DFT-r2SCAN gives ZrMnNi (space group Imma, orthorhombic) an electrons per atom (filled shells, Zr 4d) of 3.2, a band centre from the Fermi level (filled shells, Zr 4d) of -2.21 eV, an electrons per atom (filled shells, Mn 3d) of 5.7, a band centre from the Fermi level (filled shells, Mn 3d) of -2.73 eV, an electrons per atom (filled shells, Ni 3d) of 8.8 and a band centre from the Fermi level (filled shells, Ni 3d) of -2.39 eV.
DFT-r2SCAN gives BaLaGe (space group P4/nmm) an electrons per atom (filled shells, Ge 4s) of 1.5, a band centre from the Fermi level (filled shells, Ge 4s) of -7.55 eV, an electrons per atom (filled shells, Ge 4p) of 3.6 and a band centre from the Fermi level (filled shells, Ge 4p) of -1.39 eV.
DFT-r2SCAN gives In8Ga5Sn (space group I-4) an electrons per atom (filled shells, In 5s) of 1.2, a band centre from the Fermi level (filled shells, In 5s) of -4.72 eV, an electrons per atom (filled shells, In 5p) of 1.7, a band centre from the Fermi level (filled shells, In 5p) of -3.96 eV, an electrons per atom (filled shells, Ga 4s) of 1.3 and a band centre from the Fermi level (filled shells, Ga 4s) of -5.46 eV.
DFT-r2SCAN predicts that Ti6CoNi5 (space group C2/m) has an electrons per atom (filled shells, Ti 3d) of 3.0, a band centre from the Fermi level (filled shells, Ti 3d) of -2.14 eV, an electrons per atom (filled shells, Co 3d) of 7.8, a band centre from the Fermi level (filled shells, Co 3d) of -2.50 eV, an electrons per atom (filled shells, Ni 3d) of 8.8 and a band centre from the Fermi level (filled shells, Ni 3d) of -2.50 eV.
DFT-r2SCAN predicts that NiRhZnAl (space group F-43m, cubic) has an electrons per atom (filled shells, Ni 3d) of 9.0, a band centre from the Fermi level (filled shells, Ni 3d) of -2.19 eV, an electrons per atom (filled shells, Rh 4d) of 8.7, a band centre from the Fermi level (filled shells, Rh 4d) of -3.19 eV, an electrons per atom (filled shells, Zn 3d) of 9.9 and a band centre from the Fermi level (filled shells, Zn 3d) of -7.67 eV.
DFT-r2SCAN predicts that K2TeO3 (space group P-3) has an electrons per atom (filled shells, K 3p) of 6.0, a band centre from the valence band top (filled shells, K 3p) of -11.76 eV, an electrons per atom (filled shells, Te 5s) of 1.2, a band centre from the valence band top (filled shells, Te 5s) of -7.94 eV, an electrons per atom (filled shells, Te 5p) of 2.1 and a band centre from the valence band top (filled shells, Te 5p) of -3.57 eV.
r²SCAN+rVV10 predicts that C14H16CdI2N4O2 (space group C2/c, monoclinic) has an electrons per atom (filled shells, C 2p) of 2.7, a band centre from the valence band top (filled shells, C 2p) of -4.81 eV, an electrons per atom (filled shells, O 2p) of 4.6, a band centre from the valence band top (filled shells, O 2p) of -2.74 eV, an electrons per atom (filled shells, I 5p) of 5.6 and a band centre from the valence band top (filled shells, I 5p) of -0.42 eV.
DFT-r2SCAN predicts that SrIrAl5 (space group P4/mmm, tetragonal) has an electrons per atom (filled shells, Ir 5d) of 8.2, a band centre from the Fermi level (filled shells, Ir 5d) of -3.45 eV, an electrons per atom (filled shells, Al 3p) of 2.2 and a band centre from the Fermi level (filled shells, Al 3p) of -2.96 eV.
DFT-r2SCAN gives VFeNiAl (space group F-43m) an electrons per atom (filled shells, V 3d) of 3.9, a band centre from the Fermi level (filled shells, V 3d) of -2.29 eV, an electrons per atom (filled shells, Fe 3d) of 7.0, a band centre from the Fermi level (filled shells, Fe 3d) of -1.85 eV, an electrons per atom (filled shells, Ni 3d) of 8.8 and a band centre from the Fermi level (filled shells, Ni 3d) of -2.81 eV.
DFT-r2SCAN predicts that YZrRu (space group P-62m, hexagonal) has an electrons per atom (filled shells, Y 4d) of 1.9, a band centre from the Fermi level (filled shells, Y 4d) of -1.96 eV, an electrons per atom (filled shells, Zr 4d) of 3.0, a band centre from the Fermi level (filled shells, Zr 4d) of -1.94 eV, an electrons per atom (filled shells, Ru 4d) of 7.5 and a band centre from the Fermi level (filled shells, Ru 4d) of -2.14 eV.
DFT-r2SCAN gives HfMnPt2 (space group P4/mmm) an electrons per atom (filled shells, Hf 5d) of 3.0, a band centre from the Fermi level (filled shells, Hf 5d) of -3.82 eV, an electrons per atom (filled shells, Mn 3d) of 5.6, a band centre from the Fermi level (filled shells, Mn 3d) of -3.12 eV, an electrons per atom (filled shells, Pt 5d) of 8.9 and a band centre from the Fermi level (filled shells, Pt 5d) of -4.32 eV.
DFT-r2SCAN gives Ta2Fe3Rh (space group P63/mmc, hexagonal) an electrons per atom (filled shells, Ta 5d) of 4.1, a band centre from the Fermi level (filled shells, Ta 5d) of -2.58 eV, an electrons per atom (filled shells, Fe 3d) of 6.7, a band centre from the Fermi level (filled shells, Fe 3d) of -2.96 eV, an electrons per atom (filled shells, Rh 4d) of 8.2 and a band centre from the Fermi level (filled shells, Rh 4d) of -3.73 eV.
DFT-r2SCAN gives Y2Co5Ga2 (space group R-3m) an electrons per atom (filled shells, Ga 4p) of 2.5 and a band centre from the Fermi level (filled shells, Ga 4p) of -3.39 eV.
DFT-r2SCAN predicts that GeVS2 (space group P63/mmc, hexagonal) has an electrons per atom (filled shells, Ge 4s) of 1.8, a band centre from the Fermi level (filled shells, Ge 4s) of -7.52 eV, an electrons per atom (filled shells, Ge 4p) of 2.1, an electrons per atom (filled shells, V 3d) of 4.0, a band centre from the Fermi level (filled shells, V 3d) of -2.45 eV and an electrons per atom (filled shells, S 3p) of 4.4.
DFT-r2SCAN gives Li2Sn(OH)6 (space group P21/c) an electrons per atom (filled shells, Sn 5s) of 0.7, a band centre from the valence band top (filled shells, Sn 5s) of -6.43 eV, an electrons per atom (filled shells, Sn 5p) of 1.0, a band centre from the valence band top (filled shells, Sn 5p) of -3.83 eV, an electrons per atom (filled shells, O 2p) of 5.1 and a band centre from the valence band top (filled shells, O 2p) of -2.10 eV.
r²SCAN+rVV10 predicts that KPb2AcCl8 (space group Pmmm, orthorhombic) has an electrons per atom (filled shells, Ac 5f) of 0.4, a band centre from the valence band top (filled shells, Ac 5f) of -1.52 eV, an electrons per atom (filled shells, Cl 3p) of 5.5 and a band centre from the valence band top (filled shells, Cl 3p) of -1.47 eV.